Simulation summary

Sr2Ag2NiO2Se2 (I4/mmm), (100) surface, 4.0 Å film / r²SCAN / theoretical band gap: 0.00 eV
In₃GaAl₄P₈ (P3m1), boron on the aluminum site (site 2 of 4), 1 in 12 / optB88-vdW (remark: doubtful: it includes the strain energy of another functional's geometry) / substitution energy: 2.27 eV
V2OF4 (P-1) / HSE / lattice constant a: 4.848 Å / lattice constant b: 5.578 Å / lattice constant c: 6.743 Å
Pd2P (Fm-3m), (111) surface, 13.0 Å film / AM05 (remark: doubtful: it includes the strain energy of another functional's geometry) / surface energy: 0.91 J/m2
NbW2S3Se3 (P3m1), neutral S vacancy (site 3 of 3), 36-atom cell, from the pure elements / HSE (remark: doubtful: it includes the strain energy of another functional's geometry) / formation energy: 3.63 eV
Ba₂BiNbO₆ (I4/m), neutral niobium on the bismuth site, 40-atom cell / TM (remark: doubtful: the moment doesn't fit the electron count, so bands are partly filled on this k-mesh) / net spin moment of the cell: 1.778 μB / largest spin moment on one atom: 0.862 μB
TaRh (P4/mmm) / r²SCAN / lattice constant a: 2.854 Å / lattice constant c: 3.832 Å / density: 15.10 g/cm³ / mean distance to the nearest neighbour: 2.783 Å / shortest distance between two atoms: 2.783 Å
Ca₂ScPt₄Si₃ (C222), neutral silicon on the platinum site (site 2 of 3), 30-atom cell / r2SCAN-L / density of states within about 0.4 eV of the Fermi level: 0.515 states/eV per atom
Ir₃Ni, (100) film, about 8 Å thick, with Ru for the outermost Ir / r²SCAN / theoretical band gap: 0.00 eV
PbCdSe₂ (10-10) (P6₃mc), 7.3 Å film / r²SCAN / electron affinity: 3.71 eV
Pt₄PdCu₄ (I4/mmm) / PET-OMAD-S (machine-learned potential) / lowest optical phonon at the zone centre (negative if imaginary): 69.76 cm⁻¹
USiS (100) (P4/nmm), 9.3 Å film / r²SCAN / density of states within about 0.2 eV of the Fermi level: 0.656 states/eV per atom / spin polarisation near the Fermi level: 42.17 % / largest spin moment on one atom: 2.418 μB
FeCo7 (P-6m2), (11-20) surface, 4.9 Å film / HSE / theoretical band gap: 0.00 eV
Bi2SbTe (R-3m), (10-10) surface, 8.0 Å film / HISS (remark: doubtful) / density of states within about 0.2 eV of the Fermi level: 0.370 states/eV per atom
Ga3BN2P2 (P3m1) / MGGAC / theoretical band gap: 0.00 eV
Sc₂AlSe (R-3m) / r²SCAN / lattice constant a: 3.634 Å / lattice constant c: 22.18 Å / density: 3.847 g/cm³ / mean distance to the nearest neighbour: 2.755 Å / mean distance from Al to its 6 nearest neighbours: 2.884 Å